DFT results

Within DFT (PBEsol), C4 Nb2 Ta1 W1 (space group Pmm2) is found to have a volume of 11.0 Å³ per atom.